Simulation summary

Compound; Space group; System; Theory; Magnetic moment [μB per atom]
trigonal Tl2LiMnH6; P-3m1, #164; at 2 GPa; HSE06 hybrid DFT; 0.20